Calculated properties

With r²SCAN, we obtain for a NiGe2O6(101) slab [Pnma, no. 62] (nonmagnetic calculation) a surface energy γ of 1.42 J m-2.
Calculations on AlB31N32 [P-43m] with HSE yield an enthalpy of formation of -1.25 eV/atom.
Calculations on Cu2ReBr6 [P-3, no. 147] with r²SCAN+rVV10 yield a crystal density of 5.76 g/cm³, an energy relative to competing phases of 59 meV per atom and an E_coh of 3.16 eV/atom.
With r²SCAN, we obtain for Heusler Rh2MnGe an atomic volume of 13.8 Å³ per atom.
With r²SCAN, we obtain for Cu2GeO3 [Cc] an enthalpy of formation of -0.98 eV/atom.
Calculations on Ti6CoSi2 [P-62m, no. 189] with r²SCAN+rVV10 yield a compression modulus of 150 GPa.
With r²SCAN, we obtain for PbO2 [P2/m, no. 10] a total magnetic moment per atom of 0.00 Bohr magnetons per atom.
With r²SCAN+rVV10, we obtain for (H3O)3(N2O5)(NO3)3 [P1, no. 1] a crystal density of 1.85 g/cm³, an energy relative to competing phases of 22 meV per atom and an E_coh of 3.62 eV/atom.